First-principles data

Al(C₂H₅)Cl₂* → AlCl₂* + C₂H₅* on Al/Sc-terminated Al₃Sc(111)
functional: RPBE//rev-vdW-DF2
activation barrier from the adsorbed reactant: 0.88 eV
energy of the transition state relative to the gas-phase reactant: 0.15 eV